DFT results

When gaseous MoO(Me-amd)2 (name: bis(N,N'-dimethylacetamidinato)oxomolybdenum) is calculated with PBE0-D3(BJ)//ωB97X-D3(BJ) (remark: not checked against measurements; the ion is at best metastable; a dipole-bound anion wouldn't show in this basis), the adiabatic electron affinity (EA_a) is -0.50 eV.
When the gas-phase reaction Al(C2H5)2(EtCp) → Al(cyclo[C(CH2CH2)CHCHCHCH])(C2H5) + C2H6 is calculated with ωB97M(2)//PBE0-D3(BJ) (remark: not checked against measurements), the enthalpy change for the reaction at 298 K is 52.9 kJ mol⁻¹.